LAK on r2SCAN geometries predicts that an O atom (bonded to 3 Ga; 2.88 Å from the defect) at interstitial H (charge -1; as H on metal; nearest metals Zn at 1.7 Å, Zn at 1.7 Å, Ga at 2.8 Å, Ga at 3.0 Å and Ga at 3.4 Å) in amorphous In-Ga-Zn-O (In:Ga:Zn = 1:3:2) (remark: such values missed their lab check; a learned potential made the glass; usually not the lowest form at this charge) has a quadrupole coupling C_Q of ¹⁷O of 5.80 MHz.
LAK on r2SCAN geometries predicts that an O atom (bonded to 2 In and 1 Ga; 3.74 Å from the defect) at interstitial H (charge -1; as H on metal; nearest metals Zn at 1.8 Å, In at 1.9 Å, In at 2.8 Å, Zn at 3.1 Å and Ga at 3.3 Å) in amorphous In-Ga-Zn-O (In:Ga:Zn = 3:1:2) (remark: such values missed their lab check; a learned potential made the glass; usually not the lowest form at this charge) has a quadrupole coupling C_Q of ¹⁷O of 4.68 MHz.
LAK on r2SCAN geometries predicts that an O atom (bonded to 1 In and 3 Zn; to 2 In and 3 Zn without the defect; 2.41 Å from the defect) at an O vacancy (charge +2; the missing O was bonded to 2 In and 2 Zn; nearest metals Zn at 2.1 Å, In at 2.3 Å, In at 2.5 Å, Zn at 3.0 Å and Zn at 3.1 Å) in amorphous In-Zn oxide (In:Zn = 1:1) (remark: such values missed their lab check; a learned potential made the glass; the sign means little, as η is near 1) has a quadrupole coupling C_Q of ¹⁷O of -1.20 MHz.
LAK on r2SCAN geometries predicts that an O atom (bonded to 1 Ga and 3 Zn; 3.66 Å from the defect) at interstitial H (charge -1; as H on metal; nearest metals Zn at 1.6 Å, Zn at 1.7 Å, Ga at 3.0 Å, In at 3.1 Å and Zn at 3.1 Å) in reduced-density amorphous InGaZnO4 (ρ = 5.24 g cm⁻³) (remark: such values missed their lab check; a learned potential made the glass; usually not the lowest form at this charge; includes a lasting rearrangement of the glass) has a quadrupole coupling C_Q of ¹⁷O of -1.85 MHz.
LAK on r2SCAN geometries predicts that an O atom (bonded to 2 Ga and 2 Zn; to 2 Ga and 1 Zn without the defect; 3.42 Å from the defect) at an O vacancy holding one H (charge +1; as H on metal; the missing O was bonded to 3 Ga; nearest metals Ga at 1.9 Å, Ga at 2.4 Å, Ga at 2.6 Å, Ga at 3.0 Å and Zn at 3.3 Å) in a-Ga-Zn-O (cation ratio Ga:Zn = 2:1) (remark: such values missed their lab check; a learned potential made the glass; includes a lasting rearrangement of the glass) has a quadrupole coupling C_Q of ¹⁷O of 4.11 MHz.
r2SCAN meta-GGA gives an O atom (bonded to 3 Ga; 3.37 Å from the defect) at an O vacancy (charge +2; the missing O was bonded to 3 Ga; nearest metals Ga at 2.4 Å, Ga at 2.5 Å, Ga at 2.6 Å, Ga at 3.5 Å and Ga at 3.5 Å) in amorphous Ga2O3 (remark: such values missed their lab check; a learned potential made the glass; includes a lasting rearrangement of the glass) a quadrupole coupling C_Q of ¹⁷O of -6.05 MHz and a field-gradient asymmetry η of 0.62.
r2SCAN meta-GGA gives an O atom (bonded to 2 In and 1 Zn; 3.98 Å from the defect) at interstitial H (charge -1; as H on metal; nearest metals Zn at 1.8 Å, In at 1.9 Å, Zn at 2.9 Å, Ga at 3.0 Å and Zn at 3.2 Å) in amorphous In-Ga-Zn-O (In:Ga:Zn = 1:1:2) (remark: such values missed their lab check; a learned potential made the glass; usually not the lowest form at this charge) a quadrupole coupling C_Q of ¹⁷O of 3.99 MHz and a field-gradient asymmetry η of 0.44.
LAK on r2SCAN geometries gives an O atom (bonded to 2 In, 1 Ga and 1 Zn; 3.34 Å from the defect) at an O vacancy holding one H (charge +1; as H on metal; the missing O was bonded to 2 Ga and 1 Zn; nearest metals Ga at 1.9 Å, Zn at 1.9 Å, Ga at 2.4 Å, Ga at 2.4 Å and Ga at 3.4 Å) in amorphous In-Ga-Zn-O (In:Ga:Zn = 2:1:1) (remark: such values missed their lab check; a learned potential made the glass) a quadrupole coupling C_Q of ¹⁷O of 2.38 MHz.
HSE06 on r2SCAN geometries gives an O atom (bonded to 2 In and 1 Ga; to 3 In and 1 Ga without the defect; 2.19 Å from the defect) at an O vacancy holding one H (charge +1; as H on metal; the missing O was bonded to 1 In and 2 Ga; nearest metals Ga at 2.0 Å, In at 2.0 Å, Ga at 2.4 Å, Ga at 3.5 Å and Zn at 3.5 Å) in amorphous In-Ga-Zn-O (In:Ga:Zn = 2:3:1) (remark: such values missed their lab check; a learned potential made the glass; the sign means little, as η is near 1) a quadrupole coupling C_Q of ¹⁷O of 4.59 MHz.
LAK on r2SCAN geometries predicts that an O atom (bonded to 3 Ga; 3.74 Å from the defect) at interstitial H (charge -1; as a hydroxyl; nearest metals Ga at 2.6 Å, Ga at 2.6 Å, In at 2.8 Å, Ga at 3.1 Å and Ga at 3.1 Å) in amorphous In-Ga oxide (In:Ga = 1:5) (remark: such values missed their lab check; a learned potential made the glass; metals trap two of the electrons, and in HSE06 such forms are almost never as stable as charge +1) has a quadrupole coupling C_Q of ¹⁷O of 3.50 MHz.
HSE06 on r2SCAN geometries gives an O atom (bonded to 4 Zn; to 3 Zn without the defect; 3.00 Å from the defect) at interstitial H (charge -1; as H on metal; nearest metals Ga at 1.5 Å, In at 2.3 Å, Zn at 2.5 Å, Zn at 2.5 Å and Zn at 3.1 Å) in amorphous In-Ga-Zn-O (In:Ga:Zn = 1:1:4) (remark: such values missed their lab check; a learned potential made the glass; usually not the lowest form at this charge; includes a lasting rearrangement of the glass) a quadrupole coupling C_Q of ¹⁷O of 1.89 MHz.
r2SCAN meta-GGA gives an O atom (bonded to 2 In and 1 Ga; 3.02 Å from the defect) at interstitial H (charge -1; as a hydroxyl; nearest metals In at 2.6 Å, In at 2.6 Å, In at 2.8 Å, In at 2.9 Å and In at 3.0 Å) in amorphous In-Ga-Zn-O (In:Ga:Zn = 10:1:1) (remark: such values missed their lab check; a learned potential made the glass; it may ionize in a larger cell; metals trap two of the electrons, and in HSE06 such forms are almost never as stable as charge +1; includes a lasting rearrangement of the glass) a quadrupole coupling C_Q of ¹⁷O of 3.62 MHz and a field-gradient asymmetry η of 0.16.